Crystal & Space group & Case & Method & Remark & Result \\
\hline
tetragonal NiRu$_{2}$Hf$_{3}$ & P4/mmm & - & SevenNet-0 (machine-learned potential) & without LO-TO splitting & highest phonon wavenumber at q = 0 (without LO–TO splitting) 126 cm^-1 \\
wolframite-type MoMgO$_{4}$ & - & iridium dopant on a magnesium site (IrMg), 1-in-4 replacement & PBEsol+DMFT & - & highest long-lived on-site d-electron moment in the paramagnetic (PM) phase 0.295 Bohr magnetons; largest instantaneous d-shell magnetic moment 1.588 Bohr magnetons \\
orthorhombic Ni$_{6}$Fe$_{5}$Ge(0 0 1) surface & Immm & thickness t = 10.5 Å & hybrid DFT (HSE06) & - & mean density of states in a window of roughly ±0.2 eV centred on E$_{F}$ 0.324 states/eV per atom; spin polarisation near the Fermi level -25.60 % \\
tetragonal CuCo$_{2}$Ru & I$\bar{4}$m2 & - & DFT (r2SCAN) & - & cell volume per atom 12.1 A^3/atom \\